Simulation summary

CHGNet 0.3.0 (machine-learned potential) gives Ni4SiGe3 in Pm (+0.8% biaxial strain in the (010) plane) a mean atomic volume of 13.4 Å³ per atom.